amorphous In-Zn oxide (In:Zn = 1:5), Zn atom (bonded to 5 O at 1.99 to 2.14 Å), defect-free, quenched sample 4; LAK on r²SCAN geometries (remark: such values missed their lab check; a learned potential made the glass); zinc-67 quadrupolar coupling C_Q -9.2 MHz
amorphous In-Ga-Zn oxide (In:Ga:Zn = 2:1:3), Zn atom (bonded to 4 O; 3.66 Å from the defect) at an O vacancy with one H 3.6 Å away (charge -1; as H on metal; the missing O was bonded to 1 In, 2 Ga and 1 Zn; the metals nearest to the vacant site are Ga at 1.3 Å, In at 1.7 Å, Zn at 2.7 Å, Ga at 3.1 Å and Zn at 3.3 Å); LAK on r²SCAN geometries (remark: such values missed their lab check; a learned potential made the glass; metals trap two of the electrons, and in HSE06 such forms are almost never as stable as charge +1); zinc-67 quadrupolar coupling C_Q 27.2 MHz
amorphous ternary oxide containing indium and zinc in a mole ratio of 1 to 2, Zn atom (bonded to 4 O at 1.88 to 2.06 Å), melt-quench model no. 4, without defects; LAK on r²SCAN geometries (remark: such values missed their lab check; a learned potential made the glass); zinc-67 quadrupolar coupling C_Q -18.5 MHz
amorphous ternary oxide containing gallium and zinc in a mole ratio of 1 to 5, Zn atom (bonded to 4 O; to 5 O without the defect; 3.20 Å from the defect) at an O vacancy holding two H (charge 0; as two H on metals; the missing O was bonded to 1 Ga and 3 Zn; nearest metals Ga at 1.8 Å, Zn at 2.0 Å, Zn at 2.7 Å, Zn at 2.8 Å and Zn at 3.1 Å); LAK on r²SCAN geometries (remark: such values missed their lab check; a learned potential made the glass); zinc-67 quadrupolar coupling C_Q -17.4 MHz
amorphous ternary oxide containing indium and zinc in a mole ratio of 1 to 3, Zn atom (bonded to 4 O; 3.66 Å from the defect) at interstitial H (charge -1; as H on metal; nearest metals Zn at 1.6 Å, Zn at 1.7 Å, Zn at 2.8 Å, Zn at 3.1 Å and Zn at 3.2 Å); r2SCAN meta-GGA (remark: such values missed their lab check; a learned potential made the glass; usually not the lowest form at this charge; includes a lasting rearrangement of the glass); zinc-67 quadrupolar coupling C_Q 19.1 MHz; quadrupolar asymmetry 0.87
amorphous Ga-Zn oxide (Ga:Zn = 1:2), Zn atom (bonded to 3 O; to 4 O without the defect; 1.84 Å from the defect) at an O vacancy (charge 0; the missing O was bonded to 1 Ga and 3 Zn; nearest metals Zn at 1.4 Å, Zn at 1.8 Å, Zn at 1.8 Å, Ga at 3.2 Å and Zn at 3.2 Å); LAK on r²SCAN geometries (remark: such values missed their lab check; a learned potential made the glass; includes a lasting rearrangement of the glass); zinc-67 quadrupolar coupling C_Q -15.6 MHz
amorphous Ga-Zn oxide (Ga:Zn = 2:1), Zn atom (neighbours O at 1.83, 1.93 and 1.95 Å; nearest metal Zn at 2.93 Å; 2.17 Å from the defect) at an O vacancy (charge +2; the missing O was bonded to 2 Ga and 1 Zn; nearest metals Zn at 2.2 Å, Ga at 2.9 Å, Ga at 3.4 Å, Ga at 3.4 Å and Zn at 3.4 Å); r2SCAN meta-GGA (remark: such values missed their lab check; a learned potential made the glass; includes a lasting rearrangement of the glass); zinc-67 quadrupolar coupling C_Q 53.0 MHz; quadrupolar asymmetry 0.31